1. ordered MgInI₁.₅Br₀.₅Cl (Fmmm): MS2 calculated band gap 2.38 eV
2. magnesite (MgCO3) (R-3c), at 15 GPa: HSE06 calculated band gap 7.21 eV
3. Pt6AuAs (Fm-3m): HSE06 calculated band gap 0.00 eV
4. Mg₃BN₃ (P4/mmm), +2% biaxial strain in the (001) plane, other dimensions held: rSCAN calculated band gap 0.63 eV